Simulation summary

Calculations on a nanosheet of InSbS in Cm (1-layer slab) with rev-vdW-DF2 (remark: doubtful) yield a CBM depth below vacuum of 5.38 eV.
Calculations on the (101) surface of BaMg2Bi2 in I4/mmm (13.2 Å film) with HISS yield a CBM depth below vacuum of 3.55 eV.
With HSE06, we obtain for a (100)-oriented surface of ordered In₀.₅Al₀.₅S in C2 (15.0 Å slab) a CBM depth below vacuum of 3.20 eV.
With TASK, we obtain for a nanosheet of SnHf₂Se₆ in P3̄1m (3-layer stack) a CBM depth below vacuum of 5.38 eV.